| Crystal | Symmetry | Case | Method | Result |
|---|---|---|---|---|
| Na₃TaSSe₃ | #160 | on the lattice of Ag3TaSSe3 | PBEsol | softest optical mode frequency at q = 0 (negative if unstable) -91.72 cm^-1; ε∞ (isotropic average) 3.517; orientationally averaged refractive index in the long-wavelength limit 1.875; birefringence (ne − no) -0.055 |
| hexagonal diamond Si | - | +1.5% biaxial strain in the (0001) plane, other dimensions held | r2SCAN | mean NN distance 2.378 Å; min. Si–1NN distance 2.378 Å; distance from Si to its farthest first-shell neighbor 2.381 Å |